First-principles data

Within HISS, a Si vacancy near the interface of HfO2/SiO2 on Si(110) (2.8 Å into the Si from interface 1, the upper (110) face of Si against SiO2, at a site bonded to 4 Si) (remark: one site in one model; one charge is only metastable; includes a wider rearrangement of the stack; the same calculation in HSE06 missed its lab check) is found to have an Et − Ev (+1/0), Si of -0.10 eV. Within TASK, an O vacancy near the interface of SiO2 on Si(111) (2.5 Å into the amorphous SiO2 from interface 2, at a site bonded to 2 Si) (remark: one site in one model; a metastable level in HSE06; the carrier is trapped on other atoms nearby; its rebonding leaves an atom further out short of a bond; the defect moves or rebonds away from this site; the same calculation in HSE06 missed its lab check) is found to have an Et − Ev (+2/+1), Si of 0.12 eV.